| Compound | Case | Method | Remark | Result |
|---|---|---|---|---|
| amorphous HfO₂ with 6.7×10¹⁴ OH/cm² | reaction O-H* + HfCp2Cl2 → O-Hf(C5H5)2Cl* + HCl (HfCp2Cl2 = dichlorobis(cyclopentadienyl)hafnium) at a full inhibitor layer of butanethiol (bound by BuSH + OH* → C4H9S* + H2O; 3.3 per nm²), 1.19 nm² cell | ωB97M-V//r2SCAN+rVV10 | not checked against measurements; a surface atom is drawn up, over an unknown barrier; one patch of a glass that a learned potential made | overall energy change of reaction from isolated reactants to isolated products 1.22 eV |
| hydroxyl-terminated α-Al₂O₃(0001), 15.3 bridging OH per nm² | reaction O-AlMe(OiPr)* → O-AlMe(OH)* + MeCH=CH2 (alkene elimination; following O-H* + AlMe2(OiPr) → O-AlMe(OiPr)* + CH4; the grafted Al is bonded to one O and one OH of the surface), 1.37 nm² cell | HSE06-D3(BJ)//r2SCAN+rVV10 | not checked against measurements | energy of reaction to the separated products 0.94 eV; ΔE_rxn (adsorbed products, before desorption) 0.48 eV; energy cost of desorbing the gaseous product from the surface 0.46 eV |
| the reaction Mo(N(CH3)2)3* → Mo(N(CH3)2)2* + N(CH3)2* on Mo/N-terminated β-Mo2N(001) | - | RPBE//rev-vdW-DF2 | this method puts whole depositions too far uphill | energy change of the surface reaction, each species adsorbed on its own 0.38 eV |
| surface reaction CH₃OH* + F* ⟶ CH₃O* + HF* on the Ir(111) slab | - | r2SCAN+rVV10//rev-vdW-DF2 | not checked against measurements | energy change of the surface reaction, each species adsorbed on its own 0.33 eV |